CaGaMgZn in F-43m was studied in r²SCAN, where its L* equals 91, its a* value equals -4, its CIELAB yellow-blue coordinate b* equals 9 and its CIELAB chroma equals 10.

Within HSE, O9Ta3Y in Pnma is found to have a computed direct gap E_g^dir of 4.31 eV, a computed E_g (with SOC) of 4.28 eV and a computed direct band gap with SOC of 4.28 eV.